Simulation summary

At the hybrid DFT (HSE06) level, CaSr5SSe3Te2 in Cm shows a mixing enthalpy with respect to C2/m Ca6SSe3Te2 and C2/m Sr6SSe3Te2 of 14.00 meV atom⁻¹.